First-principles data

We ran rev-vdW-DF2 on the reaction CH3CH(CH3)OH* → CH3CH(CH3)O* + H* on Rh(111) precovered with 1.3 hfac per nm² (1.57 nm² cell, hfac: hexafluoroacetylacetonate) (remark: the barrier may be too high, as the path starts above the reactants' lowest state) and found that its d(O–H) at the transition state for the bond being cleaved is 1.56 Å, its ν‡ (magnitude of the imaginary frequency, fixed slab) is 661 cm⁻¹, its q_Bader(ads) at the TS is -0.13 e and its ZPE(TS) − ZPE(reactant state) is -0.28 eV.